Task: estimate the r2SCAN+rVV10 result for polar orthorhombic (Pca21) Hf₀.₅Zr₀.₅O₂ with Ta on 12.5% of the cation sites and N on 6.25% of the anion sites (stress-free, one quasi-random Hf14Zr14Ta4O60N4 cell, single domain, axis 1 the long one and 3 along the polarization as counted from fluorite) (remark: not checked against measurements).
Answer: 33 component of the piezoelectric strain tensor d -1.4 pm/V, 31 component of the piezoelectric strain tensor d -3.5 pm/V, 32 component of the piezoelectric strain tensor d -2.3 pm/V, 15 component of the piezoelectric strain tensor d -3.6 pm/V, 24 component of the piezoelectric strain tensor d 7.9 pm/V and clamped-film piezoelectric coefficient d33,f along c -3.20 pm/V

Q: What does r2SCAN+rVV10 on rev-vdW-DF2 geometries give for an ordered monolayer of the silanetriol C4H12O3Si (O-H* + R-Si(OH)3 → O-Si(OH)2R* + H2O, R = butyl) on hydroxyl-covered m-ZrO₂(1̄11) bearing 4.5 bridging OH/nm² (remark: not checked against measurements; the silanes aren't cross-linked; a small difference, which magnifies errors; at one density or more, includes a rearrangement of the surface; at one density or more, protons moved, so the layer isn't quite the equation's product)?
A: The grafting energy per additional molecule between grafting densities of 2.25 and 4.51 nm⁻² (negative = favourable) is -1.0 eV.

Q: What does r2SCAN on r2SCAN+rVV10 geometries give for a Cl atom (in Cl3Hf; bonded to Hf; Cl-Hf 2.35 Å) of reacted HfCl4 (split into Cl3Hf (on Hf and O) and Cl (on Hf)) on pristine surface of amorphous HfO₂ (coverage 0.84 per nm²) (remark: one small patch, and a learned potential made the glass; other products may be lower)?
A: The Bader charge on Cl in the ground state is -0.62 e, the net Bader charge of the core-ionized chlorine atom, core-hole charge included is 0.10 e and the ΔN_Bader of the adsorbate (core-hole state minus ground state, overestimates charge transfer) is 0.23.

Q: What does DFT (r2SCAN) give for wurtzite-type Al₀.₇₅Sc₀.₂₅N containing Zr at 6.25% of cation sites and charge-balancing cation vacancies at 2.08% of cation sites ((0001) film at -1% biaxial strain, one quasi-random Al32Sc12Zr3N48 cell, uniform polarization reversal through the layered hexagonal structure) (remark: the same calculation in r2SCAN+rVV10 missed its lab check; real films switch at far lower fields)?
A: The Ec,int from the path's maximum slope, forward direction is 24.6 MV/cm and the backward intrinsic coercive field (maximum-slope estimate from the switching path) is 24.3 MV/cm.

Q: What does LC-ωPBE-D3(BJ)/SMD//B3LYP-D4 give for the aqueous cleavage of the Ga-Sb bond of GaCl2(H2O)-SbH2 (a cluster model of GaSb) by HCl (3 further explicit waters, etchant at 1 mol/L, its parts already together, a path on which the metal first binds the new group) (remark: this method missed its lab check; the vibrations don't confirm a saddle; includes the metal's uptake of water; the metal may hold too few waters)?
A: The relative Gibbs energy of TS3 (Ga-Sb scission, 25 °C, separated reactants = 0) is 28.7 kJ/mol.

Q: What does LAK on r2SCAN geometries give for an O atom (bonded to 2 Ga and 1 Zn; 2.22 Å from the defect) at an O vacancy (charge +2; the missing O was bonded to 2 Ga and 2 Zn; nearest metals Ga at 1.8 Å, Ga at 2.0 Å, Zn at 2.1 Å, Zn at 2.6 Å and Zn at 3.4 Å) in a-GaZnO (Ga:Zn = 1:1) (remark: such values missed their lab check; a learned potential made the glass; the sign means little, as η is near 1)?
A: The ¹⁷O C_Q is 4.91 MHz.

Q: What does binary-encounter-Bethe (BEB) theory on G0W0 levels//ωB97X-D3(BJ) give for gaseous Zn(NEtMe) (name: (ethylmethylamido)zinc) (remark: this method missed its lab check)?
A: The maximum total electron ionization cross section σ_max is 14.8 Å².

Q: What does DFT (r2SCAN) give for the Mn_Co-N_i pair in Co [Fm3̄m] (108-site supercell, 1.91 Å apart, sharing 4 host neighbours, N beside 5 Co)?
A: The V_rel(pair) − ΣV_rel(isolated defects) is -0.1 Å³, the maximum host-atom displacement is 0.13 Å, the Mn Bader charge is 0.63 e, the d_min(Mn-Co) is 2.48 Å, the displacement of Mn from the ideal lattice site is 0.10 Å and the N Bader charge is -1.25 e.